Calculated properties

We ran derived from a search for surface states (r2SCAN+rVV10) on wittichenite (Cu3BiS3) and found that its share of the crystal's semilocal gap that the face keeps is 100 %.

We ran derived from a search for surface states (r2SCAN+rVV10) on rhombohedral La3AsS3 [R3c] and found that its share of the crystal's semilocal gap that the face keeps is 100 %.

When trigonal BiMg2BaSb [P3m1] is calculated with derived from a search for surface states (r2SCAN), the share of the crystal's semilocal gap that the face keeps is 100 %.

We ran derived from a search for surface states (r2SCAN) on monoclinic yttrium(III) telluride (Y2Te3) [C2/m] and found that its share of the crystal's semilocal gap that the face keeps is 100 %.

We ran derived from a search for surface states (r2SCAN+rVV10) on Tl3BS3 [R3m] and found that its share of the crystal's semilocal gap that the face keeps is 100 %.